Relaxed structures from a DFT study of Be on Al's site at the As core of the 30° Shockley partial in AlAs (F-43m)

They can include metastable forms and reference structures, such as a clean host or a free molecule. Learned potentials proposed many of the starting structures, and made any amorphous part.

The defect in the dipole's cell (Al287As288Be, charge -3), relaxed in r2SCAN:
576
Lattice="21.4726 -19.6914 0.9582 20.3661 19.6914 -0.876 0 0 16.0645" pbc="T T T"
As 12.511 9.404 -0.382
Al 14.847 10.218 -0.257
Al 28.795 10.311 -0.307
As 17.215 6.129 -0.212
As 24.198 6.139 -0.177
Al 19.539 6.945 -0.176
Al 26.511 6.968 -0.23
As 19.517 9.404 -0.187
As 26.492 9.42 -0.231
Al 21.841 10.224 -0.179
As 14.874 12.684 -0.229
Al 17.209 13.501 -0.152
Al 24.172 13.5 -0.168
Al 24.262 3.682 -0.122
As 21.847 12.682 -0.141
As 17.265 15.962 -0.061
As 24.19 15.958 -0.087
Al 19.598 16.797 -0.035
Al 26.903 -2.865 0.219
Al 12.952 -2.966 0.261
As 29.341 -6.957 0.381
As 31.691 -3.601 0.369
Be 10.758 -6.295 0.473
Al 31.67 -6.088 0.471
As 10.78 -4.057 0.468
As 8.555 -6.959 0.6
Al 6.143 -2.899 0.734
Al 34.047 -2.821 0.827
As 6.183 -0.432 0.943
Al 3.938 0.421 0.99
As 41.228 -0.429 1.074
Al 38.947 0.41 1.134
As 34.211 -0.377 1.227
As 4.236 2.876 1.22
Al 6.616 3.635 1.302
As 6.659 6.115 1.384
Al 34.542 3.755 1.483
As 34.582 6.201 1.523
Al 9.004 6.911 1.546
As 32.234 3.021 1.637
Al 11.345 10.254 1.603
As 11.439 2.789 1.653
As 13.706 6.122 1.7
Al 29.957 7.025 1.657
As 29.946 9.457 1.673
As 9.612 -0.667 1.773
Al 13.756 3.652 1.77
Al 27.723 3.689 1.828
As 20.714 6.133 1.838
As 27.666 6.146 1.771
Al 16.034 6.942 1.783
Al 23.031 6.953 1.83
As 16.023 9.406 1.763
As 23.004 9.408 1.823
Al 18.352 10.222 1.819
Al 25.323 10.232 1.779
As 25.335 12.681 1.815
As 30.08 -0.431 1.918
As 18.465 2.857 1.88
As 25.421 2.858 1.892
Al 20.777 3.675 1.895
As 18.367 12.683 1.857
Al 20.695 13.504 1.876
Al 23.059 16.798 1.94
As 16.34 -0.429 2.048
As 23.258 -0.424 2.041
Al 11.802 0.352 1.997
Al 18.622 0.401 2.027
Al 25.56 0.402 2.004
As 20.734 15.963 1.962
As 18.745 -16.818 2.212
Al 21.063 -15.987 2.177
As 21.137 -13.526 2.25
Al 21.131 -6.153 2.25
As 21.08 -3.695 2.18
Al 16.432 -2.888 2.187
Al 23.394 -2.879 2.181
Al 16.523 -12.685 2.312
Al 23.463 -12.709 2.261
As 16.527 -10.234 2.337
As 23.488 -10.246 2.283
Al 18.837 -9.422 2.288
Al 25.819 -9.439 2.33
As 11.828 -6.997 2.343
As 18.819 -6.966 2.269
As 25.81 -6.976 2.296
Al 14.127 -6.191 2.323
As 14.153 -3.732 2.266
As 28.096 -3.693 2.268
Al 30.419 -2.833 2.305
Al 32.212 0.67 2.303
Al 11.898 -9.41 2.442
Al 28.139 -6.153 2.364
Al 9.627 -3.076 2.375
As 30.495 -10.292 2.463
As 32.839 -6.954 2.51
Al 7.303 -6.206 2.576
Al 35.183 -6.165 2.727
As 7.28 -3.755 2.696
As 35.237 -3.703 2.817
Al 37.593 -2.891 2.916
Al 7.57 0.31 2.902
As 2.779 -0.427 2.966
Al 0.513 0.417 3.028
As 37.807 -0.435 3.128
Al 35.51 0.371 3.224
As 7.836 2.774 3.295
As 35.658 2.852 3.45
Al 33.426 7.03 3.546
Al 10.202 3.563 3.609
As 10.184 6.061 3.58
As 12.514 9.41 3.635
Al 31.143 3.836 3.677
As 31.101 6.266 3.665
Al 12.51 6.928 3.685
Al 28.79 10.262 3.694
As 14.96 2.853 3.816
As 28.889 2.863 3.825
As 17.219 6.134 3.805
As 24.194 6.136 3.838
Al 19.543 6.948 3.84
Al 26.506 6.967 3.782
As 19.522 9.408 3.828
As 26.478 9.418 3.782
Al 14.849 10.227 3.76
Al 21.846 10.228 3.835
As 14.872 12.695 3.79
Al 24.185 13.509 3.834
As 21.946 2.855 3.916
Al 17.277 3.673 3.87
Al 24.253 3.679 3.892
As 21.858 12.686 3.87
Al 17.208 13.507 3.869
As 24.211 15.965 3.915
As 26.693 -0.423 4.044
Al 15.149 0.394 4.026
Al 22.078 0.399 4.034
Al 28.994 0.386 3.963
As 17.262 15.968 3.967
Al 19.599 16.801 3.988
As 12.877 -0.444 4.079
As 19.778 -0.42 4.055
As 22.211 -16.812 4.175
Al 17.594 -15.995 4.237
Al 24.552 -15.99 4.189
As 17.595 -3.694 4.21
As 24.577 -3.7 4.211
Al 19.898 -2.877 4.176
Al 26.897 -2.871 4.244
As 17.666 -13.532 4.304
As 24.625 -13.526 4.268
Al 19.981 -12.708 4.268
Al 26.97 -12.734 4.338
As 26.998 -10.259 4.348
As 20 -10.247 4.292
Al 22.32 -9.431 4.289
As 15.328 -6.964 4.333
As 22.306 -6.971 4.265
Al 17.636 -6.151 4.272
Al 24.629 -6.158 4.289
Al 12.973 -2.906 4.253
As 13.051 -10.219 4.447
Al 15.36 -9.412 4.355
Al 29.333 -9.439 4.448
As 29.344 -6.957 4.395
Al 10.757 -6.225 4.407
As 10.713 -3.787 4.445
As 31.704 -3.595 4.381
Al 31.674 -6.086 4.485
As 8.419 -6.991 4.603
Al 6.165 -2.88 4.729
Al 34.082 -2.855 4.832
As 6.242 -0.417 4.867
Al 32.278 0.67 4.892
Al 3.98 0.414 4.953
As 41.214 -0.425 5.116
Al 38.92 0.407 5.178
As 4.252 2.871 5.222
As 34.412 -0.447 5.266
Al 6.636 3.623 5.295
As 6.666 6.108 5.385
Al 34.563 3.762 5.478
As 34.589 6.209 5.529
Al 9.008 6.912 5.557
Al 11.346 10.255 5.62
As 9.461 -0.558 5.744
As 11.436 2.802 5.681
As 32.276 3 5.656
As 13.707 6.128 5.718
Al 29.953 7.038 5.691
As 29.938 9.477 5.703
Al 13.748 3.658 5.793
Al 27.715 3.696 5.817
As 27.663 6.155 5.785
Al 16.036 6.945 5.799
Al 23.03 6.952 5.847
As 16.027 9.41 5.777
As 23.003 9.408 5.84
Al 18.357 10.225 5.834
Al 25.322 10.232 5.8
As 25.318 12.684 5.835
As 18.459 2.858 5.9
As 25.414 2.861 5.904
Al 20.774 3.673 5.915
As 20.713 6.132 5.856
As 18.378 12.686 5.87
Al 20.708 13.509 5.888
Al 23.09 16.804 5.949
As 30.274 -0.365 5.962
Al 18.59 0.401 6.045
Al 25.528 0.404 6.03
As 20.759 15.969 5.974
As 16.289 -0.416 6.074
As 23.235 -0.427 6.058
Al 11.639 0.346 6.053
As 18.74 -16.82 6.23
Al 21.062 -15.991 6.194
As 21.075 -3.696 6.195
Al 16.411 -2.874 6.207
Al 23.387 -2.881 6.198
As 21.138 -13.529 6.268
Al 16.529 -12.682 6.325
Al 23.465 -12.71 6.278
As 23.493 -10.246 6.299
Al 18.84 -9.42 6.303
Al 25.823 -9.434 6.342
As 18.814 -6.965 6.281
As 25.82 -6.967 6.31
Al 14.165 -6.15 6.349
Al 21.128 -6.153 6.265
As 14.116 -3.695 6.292
As 28.123 -3.673 6.281
Al 30.45 -2.797 6.317
As 16.53 -10.231 6.35
Al 28.15 -6.139 6.379
Al 9.553 -2.865 6.43
As 30.497 -10.292 6.477
Al 11.891 -9.405 6.472
As 11.858 -6.959 6.478
As 32.838 -6.952 6.528
Al 7.267 -6.18 6.627
As 7.269 -3.742 6.706
Al 35.181 -6.164 6.754
As 35.226 -3.701 6.859
Al 37.58 -2.883 6.943
Al 7.551 0.363 6.875
As 2.864 -0.421 6.975
Al 0.576 0.411 7.038
As 37.758 -0.423 7.181
Al 35.461 0.436 7.307
As 7.811 2.815 7.322
As 35.658 2.895 7.475
Al 10.183 3.578 7.62
As 10.181 6.073 7.6
Al 33.426 7.014 7.557
Al 31.12 3.769 7.668
As 31.111 6.217 7.671
Al 12.509 6.929 7.704
As 12.516 9.412 7.652
Al 28.785 10.278 7.724
As 14.948 2.853 7.837
As 28.853 2.886 7.83
As 17.215 6.133 7.823
Al 26.506 6.966 7.802
As 19.522 9.409 7.846
As 26.479 9.421 7.802
Al 14.852 10.224 7.776
As 14.881 12.689 7.804
Al 29.026 0.436 7.913
As 21.949 2.856 7.934
Al 17.268 3.67 7.89
Al 24.258 3.681 7.91
As 24.194 6.138 7.856
Al 19.539 6.948 7.858
Al 21.846 10.23 7.853
As 21.858 12.69 7.891
Al 17.218 13.505 7.881
Al 24.183 13.516 7.862
As 24.222 15.975 7.941
As 26.726 -0.414 8.029
As 17.278 15.965 7.972
Al 19.616 16.799 7.998
As 12.784 -0.425 8.131
As 19.77 -0.421 8.063
Al 15.083 0.395 8.065
Al 22.07 0.399 8.051
As 22.226 -16.815 8.185
Al 24.566 -15.997 8.193
As 17.588 -3.694 8.22
As 24.584 -3.696 8.222
Al 19.892 -2.878 8.189
Al 17.603 -15.988 8.258
As 17.669 -13.525 8.32
As 24.632 -13.531 8.28
Al 19.984 -12.706 8.284
Al 26.974 -12.732 8.339
As 20.004 -10.245 8.306
Al 22.323 -9.43 8.304
As 22.308 -6.969 8.279
Al 17.642 -6.151 8.289
Al 24.632 -6.156 8.302
Al 12.935 -2.876 8.298
Al 26.905 -2.865 8.251
As 26.998 -10.258 8.358
Al 15.362 -9.417 8.366
As 15.335 -6.965 8.352
As 29.343 -6.958 8.412
As 31.692 -3.602 8.401
As 13.051 -10.229 8.459
Al 29.333 -9.439 8.462
Al 10.7 -6.11 8.505
Al 31.671 -6.088 8.503
As 10.632 -3.65 8.51
As 8.403 -6.972 8.634
Al 6.184 -2.885 8.757
Al 34.047 -2.822 8.86
As 6.361 -0.424 8.896
Al 4.068 0.407 8.984
As 41.257 -0.429 9.113
Al 38.968 0.409 9.171
As 4.255 2.872 9.239
As 34.207 -0.378 9.261
Al 6.616 3.669 9.307
As 6.66 6.141 9.402
Al 34.542 3.757 9.512
As 34.582 6.205 9.549
Al 9.007 6.921 9.577
Al 11.348 10.257 9.638
As 11.404 2.787 9.696
As 32.235 3.023 9.668
As 13.699 6.116 9.738
Al 29.958 7.029 9.691
As 29.94 9.469 9.712
Al 13.728 3.641 9.814
As 27.667 6.15 9.803
Al 16.028 6.939 9.818
As 16.023 9.405 9.796
Al 25.322 10.235 9.822
As 30.079 -0.431 9.949
As 18.457 2.856 9.916
As 25.422 2.86 9.923
Al 20.772 3.673 9.93
Al 27.724 3.691 9.859
As 20.711 6.132 9.872
Al 23.029 6.953 9.864
As 23.003 9.41 9.857
Al 18.353 10.224 9.852
As 18.376 12.686 9.89
As 25.32 12.688 9.86
Al 20.706 13.509 9.91
Al 25.561 0.403 10.032
As 20.756 15.97 9.995
Al 23.088 16.806 9.973
As 16.296 -0.423 10.073
As 23.258 -0.425 10.063
Al 18.591 0.398 10.052
As 18.755 -16.819 10.243
Al 21.075 -15.992 10.206
As 21.079 -3.696 10.205
Al 16.407 -2.88 10.22
Al 23.393 -2.88 10.209
Al 11.594 0.341 10.164
As 21.144 -13.53 10.281
Al 16.525 -12.686 10.341
Al 23.47 -12.713 10.29
As 23.492 -10.25 10.314
Al 18.84 -9.422 10.317
As 18.816 -6.966 10.298
As 25.812 -6.977 10.325
Al 21.131 -6.153 10.279
As 14.113 -3.704 10.301
As 28.098 -3.694 10.3
Al 30.42 -2.833 10.336
Al 32.21 0.671 10.335
As 16.529 -10.234 10.363
Al 25.821 -9.441 10.357
Al 14.165 -6.157 10.37
Al 28.14 -6.154 10.395
As 30.498 -10.284 10.496
Al 11.89 -9.407 10.479
As 11.856 -6.96 10.499
As 32.841 -6.951 10.544
Al 9.569 -2.857 10.64
Al 7.27 -6.174 10.678
As 7.274 -3.732 10.749
Al 35.186 -6.163 10.76
As 35.241 -3.701 10.849
Al 37.598 -2.89 10.946
As 2.877 -0.417 10.983
Al 7.494 0.393 10.964
Al 0.58 0.41 11.051
As 37.809 -0.435 11.155
As 9.651 -0.529 11.272
Al 35.511 0.372 11.252
As 7.769 2.849 11.33
As 35.661 2.853 11.477
Al 10.155 3.564 11.636
As 10.174 6.064 11.618
Al 33.425 7.029 11.572
Al 31.143 3.836 11.708
As 31.101 6.266 11.696
Al 12.501 6.922 11.721
As 12.513 9.406 11.669
Al 28.789 10.26 11.748
As 17.214 6.129 11.839
Al 26.506 6.967 11.817
As 26.477 9.417 11.819
Al 14.847 10.224 11.793
As 14.872 12.694 11.822
As 14.951 2.837 11.852
As 21.949 2.854 11.946
As 28.889 2.862 11.856
Al 17.267 3.668 11.906
Al 24.255 3.679 11.923
As 24.195 6.135 11.87
Al 19.538 6.946 11.874
As 19.52 9.406 11.862
Al 21.845 10.228 11.871
As 21.858 12.686 11.91
Al 17.209 13.506 11.9
Al 24.185 13.51 11.89
Al 28.993 0.385 11.993
As 17.265 15.968 11.996
As 24.21 15.97 11.966
Al 19.603 16.801 12.015
As 19.787 -0.423 12.063
As 26.691 -0.423 12.073
Al 15.162 0.379 12.098
Al 22.084 0.397 12.054
As 22.225 -16.816 12.205
Al 24.564 -15.998 12.213
As 17.596 -3.7 12.226
As 24.577 -3.702 12.239
Al 19.898 -2.879 12.199
As 12.893 -0.453 12.168
Al 17.599 -15.996 12.265
As 17.668 -13.532 12.333
As 24.631 -13.531 12.297
Al 19.984 -12.71 12.296
As 20.002 -10.249 12.321
Al 22.321 -9.433 12.319
As 22.306 -6.972 12.295
Al 17.637 -6.155 12.305
Al 24.63 -6.161 12.32
Al 12.971 -2.907 12.34
Al 26.896 -2.871 12.274
Al 26.97 -12.724 12.363
As 26.997 -10.252 12.379
Al 15.362 -9.417 12.378
As 15.331 -6.97 12.373
As 29.345 -6.954 12.428
As 31.704 -3.593 12.413
As 13.052 -10.222 12.471
Al 29.333 -9.435 12.481
Al 31.675 -6.084 12.517
Al 10.756 -6.226 12.603
As 10.705 -3.79 12.585
As 8.415 -6.994 12.662
Al 6.167 -2.886 12.789
Al 34.082 -2.853 12.862
Al 32.275 0.671 12.923
As 6.28 -0.418 12.952
Al 4.009 0.412 13.032
As 41.228 -0.423 13.123
Al 38.929 0.408 13.197
As 34.41 -0.445 13.293
As 4.24 2.875 13.267
Al 6.601 3.67 13.334
As 6.655 6.14 13.427
Al 34.563 3.76 13.505
As 34.59 6.205 13.554
Al 9.004 6.918 13.593
As 11.384 2.746 13.706
As 32.276 3 13.687
Al 29.952 7.035 13.725
As 29.944 9.465 13.742
Al 11.345 10.256 13.652
Al 13.72 3.613 13.825
Al 27.715 3.693 13.849
As 13.689 6.094 13.751
As 27.662 6.15 13.817
Al 16.02 6.927 13.832
As 16.017 9.395 13.81
Al 25.32 10.226 13.842
As 18.468 2.856 13.928
As 25.414 2.859 13.935
Al 20.779 3.674 13.945
As 20.714 6.132 13.887
Al 23.031 6.95 13.88
As 23.001 9.405 13.874
Al 18.348 10.216 13.867
As 18.369 12.678 13.903
As 25.326 12.674 13.882
Al 20.697 13.503 13.924
As 30.272 -0.365 13.993
As 20.742 15.964 14.008
Al 23.069 16.801 13.991
As 16.372 -0.437 14.091
As 23.236 -0.428 14.085
Al 11.594 0.293 14.143
Al 18.644 0.4 14.07
Al 25.529 0.402 14.06
Al 21.066 -15.992 14.223
As 21.076 -3.697 14.221
Al 16.434 -2.896 14.238
Al 23.389 -2.882 14.226
As 18.743 -16.819 14.26
As 21.139 -13.529 14.298
Al 23.467 -12.711 14.307
As 23.492 -10.246 14.331
Al 18.839 -9.422 14.332
As 18.818 -6.967 14.311
As 25.819 -6.968 14.344
Al 21.13 -6.154 14.294
As 14.156 -3.741 14.322
As 28.121 -3.672 14.313
Al 30.449 -2.796 14.349
Al 16.529 -12.683 14.353
As 16.529 -10.233 14.378
Al 25.823 -9.435 14.378
Al 14.128 -6.198 14.396
Al 28.149 -6.139 14.411
As 30.496 -10.287 14.513
Al 11.9 -9.411 14.507
As 11.838 -6.999 14.631
As 32.837 -6.952 14.56
Al 7.294 -6.222 14.728
Al 9.591 -3.076 14.686
Al 35.18 -6.164 14.785
As 7.247 -3.774 14.766
As 35.225 -3.701 14.889
Al 37.578 -2.882 14.97
As 2.823 -0.423 15.009
Al 7.359 0.385 15.034
Al 0.546 0.414 15.064
As 37.757 -0.421 15.2
As 9.54 -0.658 15.263
Al 35.46 0.437 15.333
As 7.776 2.825 15.349
As 35.656 2.897 15.506
As 10.173 6.058 15.632
Al 33.43 7 15.588
Al 10.17 3.559 15.652
Al 31.118 3.765 15.7
As 31.112 6.209 15.703
Al 12.502 6.919 15.733
Al 29.024 0.434 15.946
As 14.96 2.834 15.861
As 28.852 2.882 15.863
Al 17.274 3.667 15.915
As 21.955 2.857 15.965
As 12.956 -0.494 16.094
As 19.795 -0.422 16.101
As 26.723 -0.415 16.063
Al 15.201 0.376 16.071
Al 22.087 0.399 16.086
As 22.215 -16.814 16.223
Al 24.553 -15.991 16.237
Al 19.906 -2.88 16.222
Al 17.601 -15.986 16.287
As 24.625 -13.527 16.316
Al 19.982 -12.705 16.314
As 20 -10.244 16.338
Al 22.32 -9.429 16.335
As 22.307 -6.968 16.311
Al 17.643 -6.16 16.322
Al 24.631 -6.156 16.336
As 17.609 -3.704 16.253
As 24.581 -3.695 16.255
As 17.666 -13.523 16.352
Al 26.968 -12.731 16.39
As 26.996 -10.258 16.4
Al 15.359 -9.426 16.4
As 15.344 -6.98 16.387
As 13.057 -10.258 16.491
Al 29.33 -9.438 16.497
